HSE06 predicts that La₂NiCl₄ (P2₁/m) has a calculated least direct gap of 0.63 eV and a calculated band gap with spin-orbit coupling of 0.59 eV.
HSE06 gives ZnSn2O5 (Cmcm) a calculated least direct gap of 3.04 eV, a density of 6.10 g/cm³ and an energy above competing phases of 72 meV/atom.
HSE06 predicts that KMg₂Be₅P₅ (P6₃/mmc) has a calculated least direct gap of 1.70 eV.
HSE06 gives cubic Rb₂Se a calculated least direct gap of 3.06 eV and a calculated band gap with spin-orbit coupling of 2.64 eV.